Simulation summary

- SnZnTi2 in I4/mmm, Zr(Ti), 1 in 18: r2SCAN meta-GGA substitution energy -0.06 eV
- Y5SiSe5 in P-1: r2SCAN meta-GGA unit cell dimension a 5.764 Å, b-axis length 7.098 Å, cell length c 8.159 Å
- LiRbTe in P4/nmm, Ba(Rb), 1 in 16: r2SCAN+D3(BJ) substitution energy 0.66 eV
- HfScSb in P4/nmm, Mg(Sc), 1 in 8: HSE06 hybrid DFT electronic DOS in a window of about ±0.4 eV centered on the Fermi energy 0.536 states/eV per atom
- K2RbFrBr2Cl2 in P2/m: MS1 calculated E_gap 5.16 eV
- Nb2Pt in I4/mcm, (101) surface, 12.0 Å film: DFT (PBEsol) (remark: doubtful: this method may have relaxed the cell to another structure than the given one) electronic DOS in a window of about ±0.2 eV centered on the Fermi energy 1.146 states/eV per atom
- WNbTa2C3 in R3m: r2SCAN meta-GGA electronic DOS in a window of about ±0.2 eV centered on the Fermi energy 0.340 states/eV per atom
- InZnBa2 in Fm-3m: r2SCAN meta-GGA formation enthalpy -0.34 eV atom⁻¹
- Rb3CsF8 in Immm: DFT (PBEsol) Hill shear modulus 12.31 GPa, Young's modulus E in the Hill approximation 31.02 GPa, Γ-point frequency of the computational cell's topmost phonon branch 393.2 cm-1, excess enthalpy over a mechanical mixture of I4/mmm CsF2 and I4/mmm RbF2 3.119 meV/atom, Poisson's ratio ν_H in the Hill approximation 0.260, polycrystalline longitudinal sound velocity 3.100 km/s
- Ta2Hf2CN3 in P-3m1, Mo(Ta), 1 in 8: r2SCAN meta-GGA substitution energy 1.43 eV
- Ra2TeH2 (101) surface in I4/mmm, 12.7 Å film: HSEsol calculated E_gap 2.30 eV
- FeZr3Hf3Se2 in P31m: PBEsol+DMFT calculated E_gap 0.00 eV